DFT results

According to r2SCAN+rVV10, NiGaSnSiO6 (R3) has a magnetic moment per atom of 0.21 Bohr magnetons per atom. According to PBEsol, C<sub>4</sub>MoSi<sub>3</sub> (Fmm2) has a magnetic moment per atom of 0.19 Bohr magnetons per atom. According to HSE06, the (110) surface of TiNiAl2 (P4/mmm) (4.0 Å film) has a magnetic moment per atom of 0.22 Bohr magnetons per atom. According to CAM-B3LYP, Mg<sub>2</sub>Mn<sub>2</sub>Se<sub>3</sub>Te (Fmm2) (remark: not the ground state) has a magnetic moment per atom of 1.25 Bohr magnetons per atom. At the r2SCAN level, GeTeU (I4/mmm) shows a magnetic moment per atom of 0.71 Bohr magnetons per atom. At the r2SCAN+rVV10 level, the (010) surface of CoPt2Ni3 (Cm) (5.3 Å film) (remark: doubtful: the cells may differ in a second way, such as a distortion that only some of them made, so their differences needn't come from the stated change) shows a magnetic moment per atom of 0.91 Bohr magnetons per atom. According to SOGGA, Co<sub>2</sub>Ni<sub>3</sub>Pd<sub>2</sub> (Imm2) has a magnetic moment per atom of 0.90 Bohr magnetons per atom. According to PBEsol, the (110) face of AlIrMn<sub>2</sub> (F-43m) (8.3 Å thin film) (remark: doubtful) has a magnetic moment per atom of 0.95 Bohr magnetons per atom. At the HISS level, CoCu<sub>3</sub> (C2/m) shows a magnetic moment per atom of 0.49 Bohr magnetons per atom. At the HISS level, the (100) face of Br<sub>5</sub>Cs<sub>2</sub>Ni (I4mm) (18.8 Å thin film) shows a magnetic moment per atom of 0.12 Bohr magnetons per atom. At the WC level, Ta2MnOs (P4/mmm) shows a magnetic moment per atom of 0.06 Bohr magnetons per atom. At the TM level, AsNiO<sub>4</sub> (I4<sub>1</sub>md) shows a magnetic moment per atom of 0.17 Bohr magnetons per atom.